Computed values

We ran optB88-vdW//rev-vdW-DF2 on the reaction cyclo[CCH2CH2CH(O)CHCH2CH2CH]* + O* → cyclo[CCH(O)CH2CH2CCHCH2CH2]* + OH* on Ru(0001) (remark: the same calculation in rev-vdW-DF2 missed its lab check) and found that its activation barrier from the separately adsorbed reactants is 1.42 eV.